First-principles data

| compound | system | theory | remark | binding energy of occupied level 20 (counted from the highest, with levels of like energy grouped) [eV] | binding energy of occupied level 21 (counted from the highest, with levels of like energy grouped) [eV] |
|---|---|---|---|---|---|
| gaseous ZnEt(OiPr) | name: ethyl(isopropoxo)zinc | G0W0@ωB97X-D3(BJ)//ωB97X-D3(BJ) | not checked against measurements | 24.2 | 29.5 |